Within r2SCAN meta-GGA, the (001) surface of Ta2AlO6 in P42/mnm (17.9 Å film) is found to have a mean NN distance of 1.876 Å, a height difference between the highest and lowest nuclei in the film of 16.90 Å and a min. internuclear distance of 1.769 Å. A neutral He interstitial in Ta3CrSe8 in P-6m2 (36-atom cell) was studied in HSE06 hybrid DFT (remark: not the ground state), where its total spin magnetic moment of the cell equals 9.154 μ_B and its largest on-site spin moment equals 2.969 μ_B. Within GGA-PBEsol, Ta2Ti3NbMo10 in Amm2 is found to have a density of states within about 0.4 eV of the Fermi energy of 0.827 states/eV per atom, a polycrystalline shear modulus in the Voigt-Reuss-Hill approximation of 80.51 GPa, a modulus of elasticity (Hill average) of 216.1 GPa, a max. Γ phonon freq. (computed cell) of 294.6 1/cm, an enthalpy of mixing ΔH_mix from the I4/mmm end members TaNb2Mo5 and TaTi2Mo5 of -4.659 meV atom⁻¹ and a Poisson's ratio (Voigt–Reuss–Hill average) of 0.342. Hf2NiAg3 in P4mm was studied in PET-OMat-S (machine-learned potential), where its E_f equals -0.14 eV per atom. A slab model of the (001) surface of Cr-Rh compound CrRh2 (about 11 Å thick, with W for the outermost Cr) was studied in GGA-PBEsol, where its WF equals 5.09 eV. Within r2SCAN meta-GGA, the (10-10) surface plane of MnFeSi (manganese iron silicide) in No. 189 (5.5 Å film) is found to have a net spin moment of 1.83 μB/atom. The (110) surface of Cr2CoGe in F-43m (6.0 Å film) was studied in r2SCAN meta-GGA (remark: doubtful), where its net spin moment equals 1.58 μB/atom. As measured, AlN (phase not stated) has an electron affinity of 1.9 eV (clean surface, approximate). The (110) surface plane of AlN (aluminum nitride) in No. 136 (13.1 Å film) was studied in HSE12s, where its E_vac − E_CBM equals 2.87 eV.